Computed values

At the DD-PBE0 level, H_i in amorphous Ga$_{2}$O$_{3}$ (number of atoms: 180, sample index: 7, Fermi level: CBM, reference: ½H$_{2}$) (remark: a learned potential made the glass; not checked against measurements; includes a lasting rearrangement of the glass) shows a defect formation energy at the lowest-energy site (q = -1, OH beside two trapped electrons) of -1.03 eV.

According to r2SCAN, oxygen vacancy in 3:2:1 amorphous In-Ga-Zn oxide (In:Ga:Zn cation ratio) (number of atoms: 174, sample index: 2, Fermi level: CBM, reference: ½O$_{2}$) (remark: a learned potential made the glass; not checked against measurements; corrected for the glass's own relaxation) has a ΔE$_{f}$ of the most stable configuration among the sites, q = +2 of 1.56 eV.